1. free-standing GeO2(100) (α-PbO2-type parent phase, Pbcn, No. 60, thickness of 4 cation layers), Miller indices referred to a 4.3 × 5.3 × 4.8 Å cell, clean surface: r²SCAN+rVV10 (remark: not checked against measurements) surface stress σ_s parallel to the 4.77 Å side of the cell (+ tensile, − compressive) -4.41 N/m, in-plane surface stress normal to the 4.77 Å lattice vector (positive = tensile) -1.79 N/m, magnitude of the surface shear stress along the 4.77 Å cell edge 0.00 N/m